DFT results

Formula & Space group & Functional & Remark & Calculated band-gap energy [eV] \\
\hline
cubic intermetallic Be$_{4}$ReGa & F$\bar{4}$3m, cubic & DFT-PBE & - & 0.0 \\
CdZnSeO & I212121 & DFT-HSE06 & doubtful: the step to a band edge, which was taken from another method's bands, may not hold here & 1.1 \\
trigonal tantalum tungsten molybdenum carbide TaW$_{2}$Mo$_{3}$C$_{6}$ & P3m1, trigonal & LDA (VWN) & - & 0.0 \\
orthorhombic ordered In$_{0.5}$Al$_{0.5}$P$_{0.5}$Sb$_{0.5}$ & Pmm2, orthorhombic & DFT-HSE06 & - & 0.8 \\